Calculated properties

Compound	Symmetry	System	Theory	Remark	Result
clean Cu(111)	-	surface Cu atom (bonded to H and 9 Cu, and to C of the adsorbate; 0.4 Å above the adsorbate-free surface's top heavy atom) beside the adsorbed product of the step C5H5* → C5H4* + H* (earlier: Cp is adsorbed alone), at a coverage of 1.14/nm²	r²SCAN on r²SCAN+rVV10 geometries	the product may have lower forms	Bader charge on Cu in the ground state 0.26 e; net Bader charge of the core-ionized copper atom, core-hole charge included 0.75 e
H scission step BH2OC(CF3)(CHC(CF3)(O))* → BHOC(CF3)(CHC(CF3)(O))* + H* on the (100) facet of Ir	-	-	harmonic transition-state theory on optB88-vdW//rev-vdW-DF2	the same calculation in rev-vdW-DF2 missed its lab check on barriers	log10 of the reverse rate coefficient in s⁻¹ per surface site at 300 °C, for unit coverages of the reacting species 0.3; log10 of the fraction of gas-phase collisions with the surface that lead to reaction at 300 °C 0.0
rearranged form of bare β-Ga2O3(010), then modified (O replaced by 2 Cl: 2.9 per nm²)	-	recoil ejection of Cl from the surface, kick along the outward normal to the Cl atom, which has 1 Cl-Ga bond to the surface and is outermost, 1.37 nm² cell at 0 K, one trajectory after a recoil of 5.041 eV	r²SCAN molecular dynamics	-	restoring force on the chlorine atom at t = 10.12 fs 2.56 eV/Å; restoring force on the chlorine atom at t = 22.29 fs 2.53 eV/Å; restoring force on the chlorine atom at t = 37.25 fs 2.06 eV/Å; restoring force on the chlorine atom at t = 55.08 fs 1.18 eV/Å; restoring force on the chlorine atom at t = 82.08 fs 0.54 eV/Å; restoring force on the chlorine atom at t = 118.08 fs 0.19 eV/Å
B interstitial in a-Ni50Zr50	-	optimized from starting points in the largest free-volume pockets, avg. over sites	DFT-r2SCAN	a learned potential made the glass	Q_B(B), relaxed site -1.19 e; QTAIM atomic volume of B at the equilibrium position 11.9 Å^3; m_B at the local minimum 0 μB; distance from B to its nearest neighbor at rest 2.00 Å
Pt_5 cluster on W(110) with a 1/2 ML (2×1) O overlayer in threefold hollows	-	-	r²SCAN+rVV10	this method missed its lab check; reactions weren't searched for, so a lower one may exist	ΔE (surface-bond-breaking vs lowest-energy intact configuration) -4.66 eV
a-InGaZnO (In:Ga:Zn = 3:2:1)	-	Zn atom (bonded to 5 O; 3.02 Å from the defect) at an O vacancy holding one H (charge -1; as H on metal; the missing O was bonded to 1 In, 1 Ga and 2 Zn; nearest metals Ga at 1.8 Å, Zn at 1.8 Å, In at 2.4 Å, Zn at 2.4 Å and Ga at 2.6 Å)	HSE06 on r²SCAN geometries	such values missed their lab check; a learned potential made the glass; it may ionize in a larger cell; metals trap two of the electrons, and in HSE06 such forms are almost never as stable as charge +1	C_Q (e²qQ/h) of ⁶⁷Zn -8.9 MHz
clean Si(001)-2×1 treated in a periodic cell of four dimers	-	neutral Pb atom on Si's site, periodic surface cell, 1.18 nm²	r²SCAN+rVV10	this method missed its lab check	segregation energy from the ninth to the sixth atomic layer, negative if favourable -0.03 eV
bare GaAs(110)	-	surface As atom (bonded to Ga, and to F and Cl of the adsorbate; 2.0 Å above the adsorbate-free surface's top heavy atom) beside reacted ClF3 (split into Cl (on As), F (on As) and 2 × F (on Ga)), coverage 0.74 per nm²	HSE06 ΔSCF on r²SCAN+rVV10 geometries	its lab check passed, but had no case like this; other products may be lower	E_B(As 3d5/2) − E_B(substrate As 3d5/2) 2.20 eV
GaN(0001), with three F for every four top Ga atoms	-	ligand transfer F* + SiCl2(CH3)2 → Cl* + SiFCl(CH3)2, which hands Cl to a top Ga atom (originally bonded to 3 N and 3 F), 1.40 nm² cell	HSE06-D3(BJ)//r²SCAN+rVV10	not checked against measurements; the polar slab has an unscreened field	net reaction energy including product desorption, relative to the separated reactants, for the lowest-energy surface form found -1.02 eV
short-circuited TiN(111)/Al0.67Sc0.33N(0001)/TiN(111) capacitor with a wurtzite film and Ti-terminated electrodes	-	8 cation planes thick, ordered alloy with zigzag chains of the rarer cation, rock-salt TiN strained to fit the film, abrupt single-domain model, with 1/3 N removed and 1/3 O added for each outermost cation at its top interface, at the bottom electrode	PBEsol with a finer k-mesh on r²SCAN+rVV10 geometries	the same calculation in r2SCAN+rVV10 missed its lab check; the electrode is strained by up to 5.6%; a band edge may be pinned at the Fermi level; includes any change in the interface's bonding	n-type Schottky barrier for P away from the electrode relative to P toward it -1.08 eV
reaction Rh(acac)(CO)2* → Rh(acac)(CO)* + CO* on Rh(111) precovered with 5.1 C2H5 per nm²	-	1.57 nm² cell, acac: acetylacetonate	harmonic transition-state theory on optB88-vdW//rev-vdW-DF2	the same calculation in rev-vdW-DF2 missed its lab check on clean surfaces' barriers; may be too fast, as any rise to the separated fragments isn't counted	base-10 logarithm of the forward reaction rate constant in s⁻¹ at 200 °C 10.1; base-10 logarithm of the forward reaction rate constant in s⁻¹ at 300 °C 10.6; base-10 logarithm of the forward reaction rate constant in s⁻¹ at 400 °C 11.0; log10 of the unblocked reaction probability per gas-surface encounter at 300 °C (no blocking by the layer) 0.0
indium zinc oxide (amorphous, 1 In per 3 Zn)	-	O atom (of a hydroxyl; neighbours Zn at 2.01 Å (which has 4 O), In at 2.10 Å (5 O), In at 2.54 Å (6 O); H at 0.997 Å; 1.0 Å from the defect) at interstitial H (charge +1; as a hydroxyl; nearest metals Zn at 2.3 Å, Zn at 2.5 Å, In at 2.8 Å, In at 2.8 Å and In at 3.0 Å)	r²SCAN ΔSCF	a learned potential made the glass; includes a lasting rearrangement of the glass; without the cell's charged background, about 0.2 eV higher per unit of positive charge	O 1s core-level shift (CLS) from the mean O binding energy in the pristine film 1.01 eV
6-atom Sn nanocluster on a single-layer 1T-SnS2 nanosheet	-	most stable configuration found, no reaction with the surface	rev-vdW-DF2	the same calculation in r2SCAN+rVV10 missed its lab check	E_b/n relative to isolated adatoms (positive = attractive) 0.10 eV; E_detach (one atom to an isolated adatom) 0.49 eV; splitting energy into 4-atom + 2-atom adsorbed clusters 0.66 eV; splitting energy into 3-atom + 3-atom adsorbed clusters 0.76 eV
corundum (Al2O3)	-	vacancy–Hf defect pair (V_{Al}–Hf_{Al}), charge -3, spin 1/2, about C1 symmetry, nucleus: Al with 6 O at 1.86 to 1.95 Å, part of the defect, 3.58 Å from the atom with the most spin	r²SCAN on HSE06 geometries	the sign means little, as η is near 1	e²qQ/h of ²⁷Al 4.84 MHz
Co substituting for Ru at the coincidence interface of RuAl(110) with Ta-terminated WC-type TaN(0001)	-	one solute atom per 1.51 nm², matched at 6:10 surface cells, rotated by 24.7°, TaN strained by 1.6% and -0.5%	DFT-r2SCAN	not checked against measurements; an idealized interface, with no sites tried inside the TaN	min E_seg vs. substitutional solute in bulk RuAl (E_seg < 0: segregation favored) -0.04 eV
osmium silicide OsSi	Pm-3m	freestanding 0.42-nm-thick (111)-oriented thin film, 5 atomic planes, both outermost planes Si, [1-21] transport at 300 K	DFT-r2SCAN	not checked against measurements	ballistic conductance per unit width G/W 4.92 G₀/nm; area-normalized ballistic conductance 0.899 ×10¹⁵ S/m²; ballistic conductance per area normalized to the bulk value 1.94; σ/σ_bulk (same constant τ) 1.05
a-InGaZnO (In:Ga:Zn = 10:1:1)	-	O atom (bonded to 3 In and 1 Zn at 2.09 to 2.27 Å), quenched, defect-free, sample ID 7	DFT-r2SCAN	such values missed their lab check; a learned potential made the glass	¹⁷O quadrupole coupling constant (C_Q) -3.18 MHz; asymmetry parameter η of the electric field gradient tensor 0.55
non-crystalline LaAlO3	-	reaction Al-O + H2O → Al-OH + H-O of one molecule with one Al-O bond, one site chosen for a low-lying TS, bond length 1.71 Å, attacked Al neighbors: 4 O, leaving O neighbors: 1 Al + 2 La, angles to the bond: 128°, 130°	transition-state theory on r²SCAN+rVV10	not checked against measurements; a learned potential made the glass; other bonds change too; may be several orders of magnitude too high; the search is unsure in glasses with a metal; rough, as the saddle's unstable mode wasn't resolved; the attacked bond doesn't fully break; includes a lasting rearrangement of the glass; no tunnelling or back reaction	log₁₀ of the pseudo-first-order rate constant per bond in s⁻¹, in equilibrium with gas at 1 bar and 25 °C 3.1
a-InGaZnO (In:Ga:Zn = 2:3:1)	-	O atom (bonded to 2 In and 2 Ga; 1.92 Å from the defect) at an O vacancy with one H 6.0 Å away (charge -1; as H on metal; the missing O was bonded to 1 In and 2 Ga; the metals nearest to the vacant site are In at 2.0 Å, Zn at 2.3 Å, Ga at 2.5 Å, Ga at 3.0 Å and In at 3.1 Å)	HSE06 on r²SCAN geometries	such values missed their lab check; a learned potential made the glass; it may ionize in a larger cell; metals trap two of the electrons, and in HSE06 such forms are almost never as stable as charge +1; the sign means little, as η is near 1	¹⁷O quadrupole coupling constant (C_Q) 3.25 MHz
antipolar orthorhombic Pbca Hf0.5Zr0.5O2 with a strontium cation fraction of 6.25% and a compensating oxygen-vacancy concentration of 3.12% of O sites	-	in-plane lattice fixed to the polar phase's (111) plane at +2% biaxial strain, most stable orientation of this phase, one Hf15Zr15Sr2O62 special quasirandom structure	HSE06 on r²SCAN+rVV10 geometries	not checked against measurements	ΔE_HOMO relative to the polar Pca2_1 film, aligned at the anions -0.09 eV; conduction-band-minimum shift from the polar Pca21 film's value, anion-aligned 0.25 eV
InAl3As4	P-43m	Co on Al's site, an ordered alloy	r²SCAN with HSE06 band edges	less sure for a partly filled d or f shell; a charge may not be stable; this method missed its lab check	(−/2−) double acceptor level above the valence band 2.09 eV; (−/2−) double acceptor level below the conduction band 0.06 eV
reaction CH3OH* → CH3* + OH* on Ru(10-15) precovered with 1.2 dmpd per nm²	-	1.69 nm² cell, dmpd: 2,4-dimethylpentadienyl	RPBE//rev-vdW-DF2	the clean surface was searched harder than the layer; the clean surface's cell may differ in width	transition-state energy relative to that on the clean surface, both referenced to the gas phase 0.32 eV
a-InGaZnO (In:Ga:Zn = 1:3:6)	-	O atom (bonded to 1 In, 1 Ga and 2 Zn; 3.52 Å from the defect) (the higher in coupling of 2 such) at interstitial H (charge +1; as a hydroxyl; nearest metals Ga at 2.4 Å, Ga at 2.5 Å, Zn at 2.8 Å, In at 3.4 Å and Zn at 3.5 Å)	DFT-r2SCAN	such values missed their lab check; a learned potential made the glass	¹⁷O quadrupole coupling constant (C_Q) -2.04 MHz; asymmetry parameter η of the electric field gradient tensor 0.68
2H-MoSe2 (P63/mmc) with Br on 1% of the Se sites (3.2×10²⁰ cm⁻³)	-	bulk layered crystal, periodic array of neutral dopants, at the undoped r2SCAN+rVV10 lattice, no spin-orbit coupling	LAK on r²SCAN+rVV10 geometries	not checked against measurements; its carriers are neither clearly free nor bound; the conduction band edge is ill-defined	lowest majority-spin CBM sublevel shift (doped minus undoped) -0.114 eV; fraction of the majority-spin conduction-band-edge spectral weight in the lowest of its split levels 43 %; ΔE on doping (2nd-lowest sublevel of the split CB edge, majority spin) 0.004 eV; w_2 of the split conduction band minimum (majority spin) 43 %